Calculated properties

[r2SCAN] cadmium orthovanadate (Cd3V2O8) [#26], (110) facet (remark: perhaps lowered by a distortion): surface formation energy = 0.8 J m⁻²
[r2SCAN] Ru2Ir [Cmcm], (001) surface: surface formation energy = 2.8 J m⁻²
[r2SCAN+rVV10] Mg2InSbN4 [#7], (010) facet: surface formation energy = 1.6 J m⁻²
[r2SCAN] Ni3Pd [#139], (112) facet: surface formation energy = 1.8 J m⁻²
[r2SCAN] lutetium orthovanadate (LuVO4) [#63], (021) facet: surface formation energy = 0.8 J m⁻²
[r2SCAN+rVV10] 1T-tantalum ditelluride [#164], (0001) facet: surface formation energy = 0.2 J m⁻²
[r2SCAN] PbGe(BO3)2 [#148], (10-17) facet: surface formation energy = 0.6 J m⁻²
[r2SCAN] dinickel silicide (Ni2Si) [#62], (013) facet, spin-unpolarized: surface formation energy = 1.9 J m⁻²